Formula  Space group  Case  Functional  Volume [Å³/atom]
Hf2InCsO6  P4/mmm  pressure: 3 GPa  MACE-MPA-0 (machine-learned potential)  14.2